DFT results

tetragonal Mg3Sc2Au2Zn (No. 115); sX-LDA; density of states within about 0.2 eV of the Fermi level 0.468 states/eV per atom
orthorhombic YAlO3 (yttrium orthoaluminate) (No. 74); r2SCAN+D3(BJ); static permittivity 21.3; vs experimental value: YAlO3 (Pnma): static permittivity 15.7 (at 10 GHz)
tetragonal MgAuZn2 (No. 139); BEEF-vdW (remark: without LO-TO splitting); top optical phonon 244 cm-1
Zr2GaS4 (P2/m); PBEsol; density 3.966 g/cm³; mean distance to the nearest neighbour 2.603 Å; lattice constant a 6.177 Å; lattice constant b 3.563 Å; lattice constant c 7.241 Å; β of the conventional cell 91.91 °
Mn2RhGe (P4/mmm); PET-OMat-S (machine-learned potential); bulk modulus 117 GPa
alpha-silver gallium oxide, +3% shear strain between [11-20] and [0001]; PBEsol+D3(BJ); calculated smallest direct gap 1.932 eV; vs experimental value: unstrained AgGaO2 (β, cristobalite structure, Pna21): band gap 2.18 eV
orthorhombic SnPtSe4 (No. 74); PET-OMAD-S (machine-learned potential) (remark: without LO-TO splitting); top optical phonon 225 cm-1
B2 RuGa; PBEsol; highest zone-centre vibration of the computed cell 263.5 cm⁻¹; Poisson's ratio (Hill average) 0.303; longitudinal speed of sound in a polycrystal 5.864 km/s; transverse speed of sound in a polycrystal 3.119 km/s; elastic Debye temperature 437.0 K
monoclinic Ca2Al3GaTe8 (No. 6); PBEsol (remark: without LO-TO splitting); top optical phonon 348 cm-1
tetragonal LaAgO (No. 129); HISS; elastic constant C44 13.68 GPa; Poisson's ratio (Hill average) 0.310; longitudinal speed of sound in a polycrystal 3.737 km/s; transverse speed of sound in a polycrystal 1.962 km/s; elastic Debye temperature 233.8 K
pyrochlore scandium disilicate; HSE06; calculated band gap 5.71 eV
orthorhombic ordered ScSi0.5Ge0.5 (No. 38); r2SCAN; longest distance from Ge to its first shell of neighbours 2.987 Å
AlSb (F-43m), +1% biaxial strain in the (111) plane; TASK; calculated band gap 2.10 eV; vs experimental value: unstrained AlSb (zincblende, F-43m): band gap 1.6 eV (0 K)
BaRaPd2O6 (P3m1); PBEsol; mean electron mass 1.51 m_e
TiVS4 (P2/m), on the lattice of HfVS4; rVV10; lowest optical phonon at the zone centre (negative if imaginary) -98.79 cm⁻¹
HfTaNi4Si4 (Cmmm); r2SCAN+rVV10; density of states within about 0.2 eV of the Fermi level 0.520 states/eV per atom